Computed values

Within transition-state theory on r2SCAN+rVV10 with PBEsol's prefactor, a single In adatom at an A step (with a square microfacet) of Rh(111) (remark: this method missed its lab check on barriers; the slab's magnetism may be an artefact) is found to have a step-edge diffusion hop rate per path along the lower side of the step at 25 °C of 1.5e+06 s⁻¹, a step-edge diffusion hop rate per path along the lower side of the step at 100 °C of 2.7e+07 s⁻¹, a step-edge diffusion hop rate per path along the lower side of the step at 250 °C of 7.2e+08 s⁻¹ and a step-edge diffusion hop rate per path along the lower side of the step at 400 °C of 4.5e+09 s⁻¹.

The reaction Sb(CH3)3(g) → Sb(CH3)2* + CH3* (dissociative adsorption; Sb(CH3)2 goes to the Sb atom and CH3 to the In atom) at two bonded surface atoms (bare In and bare Sb) on clean InSb (110) facet (1.80 nm² slab cell) was studied in r2SCAN+rVV10, where its r(Sb-Sb), bond formed, in the product geometry equals 2.84 Å and its d(C-In) of the new bond, product equals 2.18 Å.

Within optB88-vdW on rev-vdW-DF2 geometries, an ordered monolayer of the carboxylic acid C13H10O2 (R-COOH → RCOO* + H*, R = biphenyl-4-yl, H* on a surface anion) on clean GaN(10-10) surface (molecular coverage 4.06 nm⁻², 2 per periodic cell) (remark: not checked against measurements) is found to have a grafting energy per molecule from the vapour onto the ungrafted surface (favourable when negative) of -4.20 eV.

Within LC-ωPBE-D3(BJ)/SMD//B3LYP-D4, the aqueous SiF3-CH2SiH3 + NH2O⁻ reaction (Si-C bond broken, SiC or SiCO cluster model) (3 added explicit waters, c(etchant) = 1 mol/L, along the associative path) (remark: this method missed its lab check) is found to have a ΔG of the reactant complex vs. separated reactants (25 °C) of 28.4 kJ/mol, a ΔG of the first intermediate (adduct) vs. separated reactants at 25 °C of -48.5 kJ/mol, a relative free energy of TS2 at 25 °C (Si-O bond formation, separated reactants taken as zero) of -5.7 kJ/mol, a ΔG(separated reactants → adduct Int2) at 25 °C of -16.2 kJ/mol, a relative free energy of TS3 (3 H transfers, 25 °C, isolated reactants = 0) of 17.7 kJ/mol and a Gibbs energy of the third reaction intermediate (adduct) minus the summed Gibbs energies of the individual reactants at 25 °C of -14.4 kJ/mol.

the aqueous cleavage of the Al-N bond of Al(NH2)2(NH3)-NHAl(NH2)2(NH3) (a cluster model of AlN) by OH⁻ (3 further explicit waters, etchant at 1 mol/L, hydrolysis) was studied in LC-ωPBE-D3(BJ)/SMD//B3LYP-D4 (remark: this method missed its lab check; includes the metal's uptake of water; the metal may hold too few waters; forms with a further bridge, which can be much lower, were left out), where its G(TS) − ΣG(isolated reactants) for Al–N bond cleavage at 25 °C equals -83.6 kJ/mol and its ΔG(separated reactants → product complex) at 25 °C equals -115.7 kJ/mol.

TS2 of the aqueous InCl2(H2O)-NHIn(OH)2(H2O) + F⁻ reaction (In–N cleavage, cluster model of InN) (3 further explicit waters, etchant at 1 mol/L, a path on which the metal first binds the new group; at this point: In-N breaks) was studied in B3LYP-D4/C-PCM, where its In-N bond distance (bond to the leaving group) equals 3.045 Å and its imaginary frequency (absolute value) equals 113 cm⁻¹.

An In atom (bonded to 6 O; 3.73 Å from the defect) at an O vacancy (charge 0; the missing O was bonded to 3 Ga; nearest metals Ga at 1.4 Å, Ga at 1.7 Å, Ga at 2.8 Å, Ga at 3.1 Å and Ga at 3.3 Å) in a-In-Ga-O (cation ratio In:Ga = 1:5) was studied in DFT-r2SCAN (remark: not checked against measurements; a learned potential made the glass; includes a lasting rearrangement of the glass; with the core hole its sign may differ), where its initial-state In 1s binding energy relative to the average for indium in the defect-free film equals 0.08 eV and its initial-state In 1s core-level shift (CLS) from the same atom's binding energy in the pristine structure equals 0.09 eV.

Rh_3 cluster on the bare (0001) surface of hexagonal La2O3 (lowest-energy non-flat-lying structure) was studied in r2SCAN+rVV10, where its min. d(Rh–Rh), intracluster equals 2.31 Å, its shortest distance to a surface O atom equals 2.02 Å, its sum of the Bader charges of the cluster atoms equals -0.07 e, its cluster net spin magnetic moment from Hirshfeld analysis equals 4.7 μ_B and its cluster–support adhesion energy, E_adh (gas-phase cluster fixed in the adsorbed geometry as reference, positive for binding) equals 3.23 eV.

an adsorbed Ti monomer on Cu(110) stretched biaxially by 3% was studied in transition-state theory on PBEsol with r2SCAN+rVV10's prefactor (remark: not checked against measurements; the adatom is metastable, as it's lower once it enters or rearranges the surface), where its surface-diffusion hop rate per path, lowest-barrier direction, 25 °C equals 4.5e+10 s⁻¹ and its surface-diffusion hop rate per path, lowest-barrier direction, 100 °C equals 1e+11 s⁻¹.

SiH3N(CH3)2 adsorbed on Si-terminated NbSi2(10-12) precovered with 9.1 Cl per nm² (1.53 nm² cell) was studied in r2SCAN+rVV10//rev-vdW-DF2 (remark: the layer has a lower arrangement that the search missed; the search may have missed a lower arrangement of the layer; may include a further rebuilding of the surface; a rough estimate, and no saddle; the path's top lies elsewhere), where its ΔE_pen of the molecule through the layer, relative to the free gas-phase molecule equals 0.38 eV.

an O vacancy near the interface of amorphous SiO2 on β-Ga2O3(-201) (6.1 Å into the β-Ga2O3 from interface 1, total charge 0, reaction: the O vacancy + H2 → 2 H on its cations) was studied in DFT-r2SCAN (remark: one path at one site in one model; the H2 is bound to the site; the start is hardly a minimum; not checked against measurements), where its activation energy of the forward reaction equals 0.02 eV and its energy of reaction (final minus initial state) equals -1.61 eV.

Within HSE06 ΔSCF on r2SCAN+rVV10 geometries, a Cl atom (in Cl3Si; bonded to Si; one of 3 alike) of reacted SiHCl3 (split into Cl3HOSi (with OH from the slab, with no bond to the surface) and H (on Si)) on Si0.5Ge0.5(100) passivated with OH on the Si end and H on the Ge end of every dimer, switching sides from one dimer to the next in the row (adsorbed at an areal density of 0.82/nm²) (remark: its lab check passed, but had no case like this; one random arrangement of the alloy; other products may be lower) is found to have a Cl 2p3/2 core-level binding energy (CLBE, from the surface's pre-adsorption vacuum level, aligned to one measured peak) of 204.95 eV.

An O atom (bonded to 3 Ga; 2.94 Å from the defect) at an O vacancy holding two H (charge 0; as two H on metals; the missing O was bonded to 2 Ga and 1 Zn; nearest metals Ga at 1.8 Å, Ga at 2.4 Å, Zn at 2.6 Å, Ga at 3.0 Å and Ga at 3.6 Å) in amorphous In-Ga-Zn oxide (In:Ga:Zn = 1:4:1) was studied in HSE06 on r2SCAN geometries (remark: such values missed their lab check; a learned potential made the glass; includes a lasting rearrangement of the glass), where its C_Q (e²qQ/h) of ¹⁷O equals 5.12 MHz.

Within G0W0@ωB97X-D3(BJ)//ωB97X-D3(BJ), gaseous AlH3(C2H4) (name: (ethylene)trihydridoaluminium) is found to have an electron binding energy of occupied level 1, numbered downward from the highest with degenerate levels taken together of 10.8 eV.

the XeF2/MgO(100) adsorption system with a bare substrate (adsorbed without dissociation, 0.71/nm²) was studied in r2SCAN+rVV10 (remark: at best metastable, as a reacted form is lower in r2SCAN+rVV10), where its deformation energy of the surface equals 0.05 eV, its ΔE_def of the adsorbate equals 0.02 eV, its adsorbate-surface interaction energy relative to the deformed fragments equals -0.64 eV, its non-local van der Waals contribution to the adsorption energy equals -0.19 eV, its zero-point vibrational energy difference upon adsorption equals 0.01 eV and its maximum adsorbate vibrational wavenumber (harmonic approximation) equals 530 cm⁻¹.

the reaction Ti(Cp)* → Ti* + (Cp)* on Si/Ti-terminated Ti5Si3(0001) was studied in harmonic transition-state theory on optB88-vdW//rev-vdW-DF2 (remark: the same calculation in rev-vdW-DF2 missed its lab check on barriers; the program warned about an electronic state), where its log10 of the reverse rate coefficient in s⁻¹ per surface site at 300 °C, for unit coverages of the reacting species equals 7.0.

a single Cu adatom on the Al(111) surface alloy with 25 at.% Si in the outermost layer was studied in transition-state theory on r2SCAN+rVV10 (remark: not checked against measurements; the adatom is metastable, as it's lower once it enters or rearranges the surface; it's partly embedded in the top layer; the added element's arrangement is assumed), where its surface-diffusion hop rate per path, lowest-barrier direction, 25 °C equals 340000 s⁻¹, its surface-diffusion hop rate per path, lowest-barrier direction, 100 °C equals 9.2e+06 s⁻¹, its surface-diffusion hop rate per path, lowest-barrier direction, 250 °C equals 3.9e+08 s⁻¹ and its surface-diffusion hop rate per path, lowest-barrier direction, 400 °C equals 3.1e+09 s⁻¹.

O at the Σ5 (001) twist grain boundary in fcc Ir (solute on the Ir site 0.3 Å away from the interface plane, boundary area of 0.74 nm² per solute atom) was studied in DFT-r2SCAN (remark: this method missed its lab check; the solute relaxes over 1 Å off that site), where its solute binding energy relative to a substitutional site in bulk Ir, negative if bound equals -1.39 eV.

Within DFT-r2SCAN, interstitial Cl in HfB2 (P6/mmm) (most stable site, Cl next to 2 B) is found to have a QTAIM atomic charge q(Cl) of -1.48 e and a QTAIM atomic basin volume of Cl of 13.1 Å^3.

The etch step (*Si)SiF3 + HCl(g) → *SiH + SiClF3(g) (HCl breaking the last Si-Si back bond; once the site has reacted with 2 HF) on Si(110), with one H on each top Si atom (1.25 nm² cell) was studied in transition-state theory on r2SCAN+rVV10 (remark: this method missed its lab check on barriers; a lower path may exist), where its log10 of the forward rate per vacant site (s⁻¹) from the gas at a reactant partial pressure of 1 Torr and 25 °C equals -38.8, its log10 of the forward rate per vacant site (s⁻¹) from the gas at a reactant partial pressure of 1 Torr and 250 °C equals -21.1, its log10 of the forward rate per vacant site (s⁻¹) from the gas at a reactant partial pressure of 1 Torr and 600 °C equals -11.4, its common logarithm of the rate coefficient in s⁻¹ for crossing the barrier from the adsorbed state at 25 °C equals -32.5 and its common logarithm of the rate coefficient in s⁻¹ for crossing the barrier from the adsorbed state at 250 °C equals -13.8.

Within DD-r2SCAN, Se on Zn's site in zinc-blende ZnSe (F-43m) (net spin 1 μB at charge +1 and 0 μB at charge 0) (remark: such barriers missed their lab check, and real ones can be far lower) is found to have a Marcus barrier for electron capture in charge state +1 of 1.45 eV.

Within r2SCAN molecular dynamics, the recoil ejection of S from the surface of rearranged form of bare monoclinic HfO2(001), then modified (O replaced by S: 0.9 per nm²) (kick along the outward normal to the S atom, which has 3 S-Hf bonds to the surface and is outermost, 1.06 nm² cell at 0 K) (remark: not checked against measurements) is found to have an estimated outward kinetic energy of the ejected S atom after a recoil of 8.566 eV of 0.31 eV and an estimated outward kinetic energy of the ejected S atom after a recoil of 11.19 eV of 3.07 eV.

Within ωB97X-D3(BJ), the gas-phase formation of MoClI3 and HCl from MoCl2I2 and HI by protonolysis is found to have an internuclear separation of the reacting Mo–Cl bond in the first reactant of 2.22 Å, a MBO(Mo–Cl) for the reacting bond in the first reactant of 1.13, a q(Mo) (Hirshfeld, reactant 1) of 0.47 e, a reacting H-I bond distance in reactant 2 of 1.61 Å and a MBO(H–I) for the reacting bond in the second reactant of 0.99.

N on Se's site in 2H-WSe2 (P63/mmc) (2H polytype, at the measured lattice, charge 0, C3v symmetry) was studied in DFT-HSE06, where its average distance between the defect N atom and 3 neighboring W atoms equals 1.998 Å.